Simulation summary

a crystalline W₃HfC₄/ZrO₂ stack was studied in r2SCAN meta-GGA (remark: a learned potential made the glass; this method failed its lab check), where its effective metal work function equals 3.955 eV.
Within r2SCAN meta-GGA, crystalline Ni3Al on amorphous ZrO2 with 7 O/nm² between them (remark: a learned potential made the glass; this method failed its lab check) is found to have an effective metal work function of 4.870 eV.
a crystalline W₃Pd/ZrO₂ stack, with 2 O/nm² at the interface was studied in r2SCAN meta-GGA (remark: a learned potential made the glass; this method failed its lab check), where its effective metal work function equals 4.134 eV.
crystalline W3HfN4 on amorphous ZrO2 with 2 O/nm² between them was studied in r2SCAN meta-GGA (remark: a learned potential made the glass; this method failed its lab check), where its effective metal work function equals 3.998 eV.
crystalline V3Zr on amorphous HfO2 with 2 O/nm² between them was studied in r2SCAN meta-GGA (remark: a learned potential made the glass; this method failed its lab check), where its effective metal work function equals 3.528 eV.
a largely disordered CaNb/Al₂O₃ stack, with 4.5 O/nm² at the interface was studied in r2SCAN meta-GGA (remark: a learned potential made the glass; this method failed its lab check), where its effective metal work function equals 3.248 eV.
Within r2SCAN meta-GGA, a CdIr/ZrO₂ stack (remark: a learned potential made the glass; this method failed a lab check: effective work function on HfO₂) is found to have an effective metal work function of 3.953 eV.
a crystalline Nb₃ZrN₄/Al₂O₃ stack, with 4.5 O/nm² at the interface was studied in r2SCAN meta-GGA (remark: a learned potential made the glass; this method failed its lab check), where its effective metal work function equals 4.738 eV.
a largely disordered PtTl/Al₂O₃ stack was studied in r2SCAN meta-GGA (remark: a learned potential made the glass; this method failed its lab check), where its effective metal work function equals 4.335 eV.
a largely disordered IrSr/Al₂O₃ stack, with 7 O/nm² at the interface was studied in r2SCAN meta-GGA (remark: a learned potential made the glass; this method failed its lab check), where its effective metal work function equals 3.547 eV.
Within r2SCAN meta-GGA, La3Sc on amorphous ZrO2 (remark: a learned potential made the glass; this method failed a lab check: effective work function on HfO₂) is found to have an effective metal work function of 3.582 eV.
Within r2SCAN meta-GGA, a Co₃Mn/HfO₂ stack (remark: a learned potential made the glass; this method failed a lab check: effective work function on HfO₂) is found to have an effective metal work function of 4.272 eV.
Within r2SCAN meta-GGA, a crystalline MoN/ZrO₂ stack, with 4.5 O/nm² at the interface (remark: a learned potential made the glass; this method failed its lab check) is found to have an effective metal work function of 4.928 eV.
Within r2SCAN meta-GGA, a crystalline Ti₃HfN₄/ZrO₂ stack, with 7 O/nm² at the interface (remark: a learned potential made the glass; this method failed its lab check) is found to have an effective metal work function of 5.082 eV.
Within r2SCAN meta-GGA, a FeSb/HfSiO₄ stack (remark: a learned potential made the glass; this method failed a lab check: effective work function on HfO₂) is found to have an effective metal work function of 4.802 eV.
a largely disordered Al₃Hf/HfO₂ stack, with 7 O/nm² at the interface was studied in r2SCAN meta-GGA (remark: a learned potential made the glass; this method failed its lab check), where its effective metal work function equals 3.396 eV.
a Ca₃Zr/Al₂O₃ stack was studied in r2SCAN meta-GGA (remark: a learned potential made the glass; this method failed a lab check: effective work function on HfO₂), where its effective metal work function equals 3.418 eV.
Within r2SCAN meta-GGA, a crystalline Ir₃V/HfSiO₄ stack, with 7 O/nm² at the interface (remark: a learned potential made the glass; this method failed its lab check) is found to have an effective metal work function of 6.095 eV.
Within r2SCAN meta-GGA, CaCd on amorphous SiO2 (remark: a learned potential made the glass) is found to have an effective metal work function of 3.021 eV and a work function of the metal surface exposed by separating the interface of 2.726 eV.
Within r2SCAN meta-GGA, a Hf/Al₂O₃ stack (remark: a learned potential made the glass; this method failed a lab check: effective work function on HfO₂) is found to have an effective metal work function of 3.542 eV.
NbSb on amorphous Al2O3 was studied in r2SCAN meta-GGA (remark: a learned potential made the glass; this method failed a lab check: effective work function on HfO₂), where its effective metal work function equals 4.490 eV.
Within r2SCAN meta-GGA, Cu3Pt on amorphous ZrO2 (remark: a learned potential made the glass; this method failed a lab check: effective work function on HfO₂) is found to have an effective metal work function of 4.476 eV.
Within r2SCAN meta-GGA, a crystalline TaTiC₂/ZrO₂ stack, with 2 O/nm² at the interface (remark: a learned potential made the glass; this method failed its lab check) is found to have an effective metal work function of 5.116 eV.
a largely disordered Ni₃Zr/Al₂O₃ stack was studied in r2SCAN meta-GGA (remark: a learned potential made the glass; this method failed its lab check), where its effective metal work function equals 3.670 eV.
Within r2SCAN meta-GGA, an Au₃W/HfO₂ stack (remark: a learned potential made the glass; this method failed a lab check: effective work function on HfO₂) is found to have an effective metal work function of 4.705 eV.
a Ti₃Tl/HfO₂ stack was studied in r2SCAN meta-GGA (remark: a learned potential made the glass; this method failed a lab check: effective work function on HfO₂), where its effective metal work function equals 3.682 eV.
a crystalline Ta₃Ru/HfO₂ stack, with 7 O/nm² at the interface was studied in r2SCAN meta-GGA (remark: a learned potential made the glass; this method failed its lab check), where its effective metal work function equals 4.007 eV.
a largely disordered Ti₃Ba/ZrO₂ stack was studied in r2SCAN meta-GGA (remark: a learned potential made the glass; this method failed its lab check), where its effective metal work function equals 3.415 eV.
a Sb₃Zr/HfO₂ stack was studied in r2SCAN meta-GGA (remark: a learned potential made the glass; this method failed a lab check: effective work function on HfO₂), where its effective metal work function equals 4.281 eV.
Within r2SCAN meta-GGA, a Tc₃Os/Al₂O₃ stack (remark: a learned potential made the glass; this method failed a lab check: effective work function on HfO₂) is found to have an effective metal work function of 4.150 eV.
a W₃Bi/Al₂O₃ stack was studied in r2SCAN meta-GGA (remark: a learned potential made the glass; this method failed a lab check: effective work function on HfO₂), where its effective metal work function equals 4.139 eV.
Within r2SCAN meta-GGA, a ScZn/Al₂O₃ stack (remark: a learned potential made the glass; this method failed a lab check: effective work function on HfO₂) is found to have an effective metal work function of 3.610 eV.